{"compound": "MgHg3Se4", "space_group": "P-43m, cubic", "method": "r2SCAN+rVV10", "V/N [Å³ per atom]": 28.2}
{"compound": "TlHoSe2", "space_group": "R-3m, rhombohedral", "method": "HSE06", "remark": "4f levels left out", "computed minimum vertical gap between the valence and conduction bands [eV]": 2.52, "computed energy gap including spin-orbit interaction [eV]": 1.57}
{"compound": "TlMn3O6", "space_group": "Ia-3, cubic", "method": "a learned potential, on a structure that the potential relaxed and DFT didn't", "volume of the MLFF-optimized structure without DFT optimization [Å³ per atom]": 11.51, "MLIP formation energy (MLIP-relaxed structure, no DFT relaxation) [eV per atom]": -1.673, "MLP-predicted formation energy with respect to competing phases for a structure relaxed by the MLP only, without DFT [meV atom⁻¹]": 74}
{"compound": "LiCa4AlAs4", "space_group": "P21, monoclinic", "method": "r2SCAN", "shear elastic modulus [GPa]": 31, "elastic modulus [GPa]": 77}
{"compound": "Na4CaBi2(010)", "space_group": "P21/m, monoclinic", "method": "r2SCAN+rVV10", "γ_surf [J/m2]": 0.44}
{"compound": "Pt7Si4", "space_group": "P-43m, cubic", "method": "r2SCAN", "net magnetization [μB per atom]": 0.00}
{"compound": "Ba3SrZr4O12", "space_group": "Cmcm, orthorhombic", "method": "r2SCAN", "remark": "without LO-TO splitting", "top zone-centre optical mode [cm^-1]": 798}
{"compound": "BiSiTe3", "space_group": "R-3, rhombohedral", "system": "temperature: 600, bands: hse06, carriers: holes, doping: 19", "method": "phonons at Γ and the response to a field (r2SCAN+rVV10)", "static permittivity entered in the AMSET transport calculation": 25.0, "effective polar phonon energy [meV]": 15}
{"compound": "HoRh3O6", "space_group": "C2/m, monoclinic", "method": "HSE06", "remark": "4f levels left out", "computed bandgap energy [eV]": 3.31}
{"compound": "Y4NiRh3BiTe3", "space_group": "R3m, rhombohedral", "system": "temperature: 600, bands: hse06, carriers: holes, doping: 19", "method": "strained cells' stresses (r2SCAN+rVV10)", "longitudinal elastic modulus (AMSET input) [GPa]": 172}
{"compound": "TiVO3", "space_group": "R-3, rhombohedral", "method": "r2SCANh", "computed minimum vertical gap between the valence and conduction bands [eV]": 1.69, "ρ_calc [g/cm³]": 4.72, "E_compound − E_competing phases [meV atom⁻¹]": -31}
{"compound": "Tl2SrTe2", "space_group": "P4/nmm", "method": "HSE06 with spin-orbit coupling where it matters, over all directions", "CBM effective mass [m_e]": 0.31}
{"compound": "NaAg7Ta8O24", "space_group": "R3", "method": "r2SCAN", "formation energy [eV per atom]": -2.31}
{"compound": "BaPt3Ge2", "space_group": "P6/mmm", "method": "r2SCAN", "computed bandgap energy [eV]": 0.00}
{"compound": "Y2NiGeO6", "space_group": "P21/c, monoclinic", "system": "temperature: 300", "method": "Boltzmann equation in r2SCAN+U", "remark": "without scattering by spins", "mean phonon thermal conductivity κ_ph at 300 K calculated using r2SCAN with a Hubbard U correction [W/(m K)]": 7.22, "lattice thermal conductivity along the least conductive direction at 300 K (BTE, r2SCAN+U) [W/(m K)]": 6.92, "ratio of κ_ph along the most conductive direction to that along the least conductive (300 K, Boltzmann equation, r²SCAN+U)": 1.09}
{"compound": "Li2LuYFe2H12", "space_group": "I-42d", "system": "temperature: 300", "method": "Boltzmann equation in r2SCAN", "average lattice thermal conductivity at 300 K (r2SCAN) [W/(m K)]": 3.32, "κ_lat along the lowest-conductivity axis (T = 300 K, BTE, r²SCAN) [W/(m K)]": 3.31, "anisotropy factor κ_lat(max)/κ_lat(min) at T = 300 K from the BTE with the r2SCAN meta-GGA": 1.01, "mode-averaged phonon linewidth normalized by frequency at 300 K with the r2SCAN meta-GGA [%]": 4.0}